[PBEsol on r2SCAN+rVV10 geometries] w-Al0.67Sc0.33N(0001) capacitor (Mo(110) electrodes, shorted, V = 0), 8 cation planes thick, ordered alloy with zigzag chains of the rarer cation, bcc Mo strained to fit the film, abrupt single-domain model, with Ru in place of the metal of the electrode's first plane at its top interface, at the bottom electrode (remark: the same calculation in r2SCAN+rVV10 missed its lab check; an electrode reconstructed; includes any change in the interface's bonding): electron barrier with polarization pointing away from the electrode minus that with it pointing toward the electrode = -0.27 eV
[r2SCAN+rVV10] bare AlN(11-20), reaction N2H4(g) → N2H3* + H* (dissociative adsorption; N2H3 goes to the Al atom and H to the N atom) at two bonded surface atoms (bare Al and bare N), 1.07 nm² cell (remark: its k-points omit Γ, so the gap may be too wide): position of the slab's highest filled level on the vacuum scale prior to the reaction step = -6.06 eV, E_LUMO of the slab vs. vacuum (before the step) = -2.03 eV
[DD-r2SCAN] wurtzite GaN, missing Ga atom adjacent to Fe on the Ga site, net spin 6 μB at charge -2 and 5 μB at charge -3, in a metastable form at charge -3 (remark: the spin is unsure; such values missed their lab check): vertical transition energy for radiative electron capture, initial charge state -2 = 0.51 eV, vertical photoionisation energy for electron release from charge state -3 = 1.80 eV, vertical emission energy for radiative hole capture at charge state -3 = 1.89 eV, vertical absorption energy for exciting a valence band electron to the defect at charge -2 = 3.18 eV
[harmonic transition-state theory on RPBE//rev-vdW-DF2] splitting of surface-bound CH3CH2OH into surface-bound CH3CH2O and one H adatom on Mo(110) with C6H5C2H5 preadsorbed at an areal density of 1.7 nm⁻², 1.75 nm² cell, PhEt: ethylbenzene (remark: the search may have missed a lower arrangement of the layer; the reactant is unbound in this method, so this means little): log10 k_fwd (s⁻¹) at 200 °C = 10.4, log10 k_fwd (s⁻¹) at 300 °C = 10.8, log10 k_fwd (s⁻¹) at 400 °C = 11.0